Simulation summary

- Sc2Pt2In (#127): PBEsol (remark: doubtful) density of states within about 0.2 eV of the Fermi energy 0.572 states/eV per atom